{"formula": "MgNbAl4", "sg": "F-43m", "xc": "PBEsol+DMFT", "largest long-lived d-shell local moment in the paramagnetic state [Bohr magnetons]": 0.413, "largest instantaneous d-shell magnetic moment [Bohr magnetons]": 1.842, "quasiparticle mass enhancement": 1.193}